Simulation summary

rhombohedral NiCoHfSi3 in R3m, no. 160 (at 2 GPa) was studied in DFT-HSE06, where its volume equals 14 Å³ per atom. Within DFT-r2SCAN, tetragonal Ni8MoCr in P4/m, no. 83 (remark: without LO-TO splitting) is found to have a highest zone-center phonon of 280 cm⁻¹. Within DFT-r2SCAN, trigonal TiZrC2 in P-3m1, no. 164 (on the lattice of ZrTiN2) is found to have a density of states within about 0.2 eV of the Fermi level of 0.146 states/eV per atom. Within r²SCANh, ZnSe in P3m1 (+3% biaxial strain in the (0001) plane) is found to have a calculated smallest direct gap of 2.182 eV. In the lab, unstrained ZnSe (cubic, F-43m) shows a band gap of 2.6 eV. Within DFT-HSE06, cubic NbPbO3 in Pm-3m, no. 221 is found to have a calculated band gap of 0.0 eV. rhombohedral TiZnY2O6 in R-3, no. 148 was studied in DFT-PBEsol, where its elastic constant C13 equals 58.48 GPa, its elastic constant C33 equals 154.8 GPa, its elastic constant C44 equals 44.79 GPa, its Poisson's ratio (Hill average) equals 0.323, its longitudinal speed of sound in a polycrystal equals 5.921 km/s and its transverse speed of sound in a polycrystal equals 3.026 km/s. orthorhombic Ta2O5 in Cmmm, no. 65 was studied in DFT-r2SCAN, where its lattice constant a equals 3.838 Å, its lattice constant b equals 13.03 Å, its lattice constant c equals 3.858 Å, its density equals 7.604 g/cm³, its mean distance to the nearest neighbour equals 1.933 Å and its shortest distance from Ta to its first shell of neighbours equals 1.899 Å. Measurements on Ta2O5 (rhombic) find a density of 8.2 g/cm³. tetragonal AgH4MoNO4 in I-4, no. 82 was studied in MS2 (remark: doubtful: it includes the strain energy of another functional's geometry), where its formation energy equals -0.9 eV per atom.